Computed values

| formula | symmetry | system | method | remark | result |
|---|---|---|---|---|---|
| ordered Si<sub>0.5</sub>Ge<sub>0.5</sub> | Pmna | sheared by +1.5% between the [100] and [010] axes | PBE | - | energy relative to the unstrained cell 0.655 meV/atom; shear stress 0.622 GPa |
| Mn3Fe3Ni4 | P4/mmm | +2.4% uniaxial strain along [110] | MEAM (force field) | - | energy relative to the unstrained cell 1.679 meV/atom; uniaxial stress, positive in tension 1.992 GPa |
| ordered W<sub>0.5</sub>Mo<sub>0.5</sub>N | Cc | (001) biaxial strain, ε = -1% | MACE-MPA-0 (machine-learned potential) | doubtful | energy relative to the unstrained cell 6.013 meV/atom; mean in-plane stress, positive in tension -9.992 GPa |
| hexagonal-diamond Ge | P63/mmc | -2.4% biaxial strain in the (10-10) plane, other dimensions held | MACE-MPA-0+D3(BJ) (machine-learned potential) | - | energy relative to the unstrained cell 17.52 meV/atom; mean in-plane stress, positive in tension -5.347 GPa |
| CrMoN2 | Pmm2 | -1.5% biaxial strain in the (001) plane | SevenNet-0 (machine-learned potential) | - | energy relative to the unstrained cell 7.502 meV/atom; mean in-plane stress, positive in tension -8.430 GPa |
| ordered Sn<sub>0.25</sub>Si<sub>1.25</sub>Ge<sub>0.5</sub>C | P3m1 | (10-10) biaxial strain, ε = +1.5% | PET-OMAD-S (machine-learned potential) | - | energy relative to the unstrained cell 4.962 meV/atom; mean in-plane stress, positive in tension 3.671 GPa |
| CaCdS<sub>2</sub>O<sub>8</sub> | Amm2 | +2.4% [100] uniaxial strain, lateral dimensions fixed | PBEsol | - | energy relative to the unstrained cell 2.799 meV/atom; uniaxial stress, positive in tension 3.384 GPa |
| Sn4SiGe5 | Imm2 | +3% uniaxial strain along [010], other dimensions held | MACE-MPA-0 (machine-learned potential) | - | energy relative to the unstrained cell 5.785 meV/atom; uniaxial stress, positive in tension 2.148 GPa |
| WMoSe2Te2 | P-6m2 | +1.2% biaxial strain in the (0001) plane | r2SCAN+rVV10 | doubtful: it includes the strain energy of another functional's geometry | energy relative to the unstrained cell -3.962 meV/atom |
| CsTaS<sub>3</sub> | P6<sub>3</sub>mc | +2% (0001) biaxial strain, out-of-plane dimension fixed | PET-OMat-S (machine-learned potential) | - | energy relative to the unstrained cell 1.958 meV/atom; mean in-plane stress, positive in tension 0.489 GPa |
| Pd<sub>2</sub>Cu<sub>2</sub>InSnBi<sub>2</sub> | P3m1 | sheared by +1.12% between the [1-100] and [0001] axes | PET-OMat-S (machine-learned potential) | - | energy relative to the unstrained cell 0.235 meV/atom; shear stress 0.321 GPa |
| ordered PbZr<sub>0.5</sub>Ti<sub>0.5</sub>O<sub>3</sub> | P4mm | under uniaxial strain of +1% in the [110] direction | PBE | - | energy relative to the unstrained cell 0.686 meV/atom; uniaxial stress, positive in tension 1.397 GPa |
| Cs<sub>2</sub>ZnS<sub>2</sub> | Ibam | (001) biaxial strain, ε = +4.5% | PBE | - | energy relative to the unstrained cell 12.97 meV/atom; mean in-plane stress, positive in tension 1.165 GPa |
| Zr<sub>4</sub>WC<sub>5</sub> | R-3m | under uniaxial strain of +2.4% in the [0001] direction | CHGNet 0.3.0 (machine-learned potential) | - | energy relative to the unstrained cell 4.765 meV/atom; uniaxial stress, positive in tension 5.178 GPa |
| ordered In<sub>0.5</sub>Ga<sub>0.5</sub>S | - | 2D form, biaxial strain ε<sub>∥</sub> = +1% | PBEsol | - | energy relative to the unstrained cell 1.445 meV/atom; mean in-plane stress, positive in tension 0.881 N/m |
| ordered GaAs<sub>0.5</sub>Sb<sub>0.5</sub> | Pmc2<sub>1</sub> | under uniaxial strain of +1% in the [100] direction | PBE | - | energy relative to the unstrained cell 0.625 meV/atom; uniaxial stress, positive in tension 0.809 GPa |